Computed values

At the HSE level, a (001)-oriented TeSe surface [P2_12_12_1] (11.0 Å film) shows a WF of 5.08 eV.

At the r²SCAN level, a (100)-oriented CoCu4Al5 surface [C2/m] (5.0 Å film) shows a WF of 3.95 eV.

At the HSE level, a (101)-oriented MgY5Sc4 surface [P4/mmm] (10.2 Å film) shows a WF of 3.23 eV.

At the HSE12s level, the (110) surface of ZrRuNiIn [F-43m] (4.5 Å film) shows a WF of 4.00 eV.

At the r²SCAN level, the (001) surface of K2IrBr6 [C2/m] (5.9 Å film) shows a WF of 5.98 eV.

According to HSE, a (110)-oriented MgTaPt2 surface [P4/mmm] (10.1 Å film) has a WF of 4.50 eV.

At the HISS level, a (11-20)-oriented Ba2Pt6SiAs surface [R-3m] (10.0 Å film) shows a WF of 4.27 eV.

At the r2SCAN+D3(BJ) level, a (11-20)-oriented HfNbWC3 surface [P3m1] (7.9 Å film) shows a WF of 3.76 eV.

According to HSEsol, the (001) surface of NbRuP [Pnma] (3.6 Å film) has a WF of 4.16 eV.

According to r²SCAN, a (100)-oriented MoCo2Ni surface [I-4m2] (5.3 Å film) has a WF of 4.60 eV.

At the MGGAC level, a (100)-oriented RuIr4 surface [I4/m] (9.0 Å film) shows a WF of 5.09 eV.

At the r²SCAN level, a (100)-oriented CaAu2GaAl surface [I-4m2] (4.1 Å film) shows a WF of 3.87 eV.

According to r2SCAN+rVV10, the (100) surface of MgCoGe [P4/nmm] (13.4 Å film) has a WF of 4.37 eV.

According to optB88-vdW, a (100)-oriented HfRuPdGa surface [I-4m2] (6.3 Å film) has a WF of 4.46 eV.

According to rMS-RPBEl, a (001)-oriented beta-Mn-type Mo3Al2C surface (6.8 Å film) has a WF of 4.14 eV.

According to GGA-PBEsol, a (101)-oriented WPtAu surface [P4/nmm] (8.1 Å film) has a WF of 5.11 eV.